bilayer of WSiGeN4 (N-Ge-N-W-N-Si-N from the bottom) on WSiGeN4 (N-Si-N-W-N-Ge-N from the bottom) in AbBcBbA CbBaBbC stacking, site letters run upward through the stack, cations lowercase and anions uppercase by optB86b-vdW (remark: not checked against measurements) → E_rel (reference: AbBcBbA BaAcAaB stacking) 31.69 meV per unit cell, d_int (distance between the layers' facing atomic planes) 2.977 Å, rigid-layer shear mode frequency 9.3 cm-1, LB mode frequency (rigid-layer approximation) 23.7 cm-1